Computed values

| crystal | functional | remark | log10 k_fwd (s⁻¹) at 200 °C | log10 k_fwd (s⁻¹) at 300 °C | log10 k_fwd (s⁻¹) at 400 °C | log10 kb (s⁻¹ per site, unit coverages) at 300 °C | log10 of the reactive sticking probability at 300 °C |
|---|---|---|---|---|---|---|---|
| reaction Al(CH3CH(CH2)CH3)2(CH3)* → Al(CH3CH(CH2)CH3)2* + CH3* on Al-terminated D023-ZrAl3(110) | harmonic transition-state theory on r2SCAN+rVV10//rev-vdW-DF2 | the same calculation in rev-vdW-DF2 missed its lab check on barriers | 12.1 | 12.3 | 12.3 | 11.0 | 0.0 |